First-principles data

Q: What does RPBE on rescaled r2SCAN geometries give for cleavage along the (210) plane of NiAl [Pm$\bar{3}$m] (cleaved between atomic layers 0.64 Å apart, one surface Ni-terminated and the other Al-terminated) (remark: not checked against measurements; may be of another magnetic state)?
A: The Griffith work of fracture after relaxation in a 1×1 in-plane cell (both fracture surfaces together) is 3.64 J/m2, the unrelaxed cleavage energy (total for both faces) is 3.82 J/m2 and the ideal cleavage strength (rigid separation, estimated at the opening where the r2SCAN stress peaks) is 22.8 GPa.

Task: estimate the r2SCAN+rVV10 on r2SCAN geometries result for cleavage through a sheet of As on Cu sites in the (100) plane of Cu [Fm-3m] (3.92 As per nm² or 1 per 4 primitive cells of the plane, neutral cell, cut between atomic planes 1.79 Å apart) (remark: not checked against measurements).
Answer: relaxed work of separation W$_{sep}$ (both surfaces combined) 3.29 J/m2

Task: estimate the r2SCAN+rVV10 on r2SCAN geometries result for cleavage along the (0001) plane of Ti$_5$Si$_3$ [P6$_3$/mcm] (Mn5Si3-type structure, cut between atomic planes 1.28 Å apart, with Ti outermost on one side and Ti and Si on the other) (remark: not checked against measurements; r2SCAN probably overstates the clean faces' magnetism).
Answer: Griffith work of fracture after relaxation in a 1×1 in-plane cell (both fracture surfaces together) 4.48 J/m2, unrelaxed cleavage energy (total for both faces) 4.72 J/m2 and ideal cleavage strength (rigid separation, estimated at the opening where the r2SCAN stress peaks) 28.0 GPa

Q: What does PBEsol on rescaled r2SCAN geometries give for cleavage along the (111) plane of CuBe [Pm$\bar{3}$m] (for a stepped cleave in a cell measuring 3.78 by 6.54 Å) (remark: not checked against measurements)?
A: The relaxed work of separation W$_{sep}$ for the lowest-energy structure found with r2SCAN (both surfaces combined) is 4.68 J/m2.

Task: estimate the r2SCAN+rVV10 on r2SCAN geometries result for cleavage along the (10$\bar{1}$0) plane of LiNbO$_3$ [R3c] (LiNbO$_3$-type, cut at an interlayer spacing of 1.13 Å, symmetric O termination) (remark: not checked against measurements; a lower magnetic state may have been missed; a lower structure may be missing; may depend on the slab's thickness).
Answer: Griffith work of fracture after relaxation in a 1×1 in-plane cell (both fracture surfaces together) 2.81 J/m2

Q: What does r2SCAN give for brittle cleavage along a (100) sheet of Mn solutes occupying Mo lattice sites in Mo [Im$\bar{3}$m] (manganese sheet concentration 2.52/nm², equivalent to 1 in every 4 primitive planar cells, neutral supercell, split at an interlayer distance of 1.58 Å) (remark: not checked against measurements; r2SCAN probably overstates the clean faces' magnetism)?
A: The relaxed work of separation W$_{sep}$ (both surfaces combined) is 6.28 J/m2.

Task: estimate the r2SCAN result for cleavage along the (111) plane of Ga$_2$O$_3$ [C2/m] (β-gallia structure, a > c > b, β = 104°, cleavage between two adjacent oxygen planes separated by 1.16 Å) (remark: not checked against measurements; a lower structure may be missing).
Answer: Griffith work of fracture after relaxation in a 1×1 in-plane cell (both fracture surfaces together) 3.07 J/m2

Q: What does PBEsol on rescaled r2SCAN geometries give for brittle cleavage along a (111) sheet of Nb solutes occupying Rh lattice sites in Rh [Fm$\bar{3}$m] (niobium sheet concentration 4.0/nm², equivalent to 1 in every 4 primitive planar cells, neutral supercell, split at an interlayer distance of 2.19 Å) (remark: not checked against measurements; may be of another magnetic state)?
A: The relaxed work of separation W$_{sep}$ (both surfaces combined) is 5.09 J/m2.